Simulation summary

PBEsol + dilute-defect thermodynamics run on orthorhombic Al6Re (#63), Re excess of 0.2 at.% (remark: the same calculation in r2SCAN missed its lab check on diffusion in compounds; a lower path may exist; may not be converged with the cell's size) finished: E_a^eff (V_Re, a axis, 300 °C), formation + migration = 6.83 eV